First-principles data

Within ωB97X-D3(BJ), the gas-phase protolysis MoF5 + HI → MoF4I + HF is found to have a R_Mo–F (reacting bond in reactant 1) of 1.81 Å, a Mayer bond order (MBO) of the reactive Mo–F bond in the first reactant of 0.96, a Mo Hirshfeld charge (first reactant) of 1.08 e, a r(H-I) for the reacting bond of reactant 2 of 1.61 Å and a second-reactant Mayer bond order for the H–I bond that undergoes reaction of 0.99.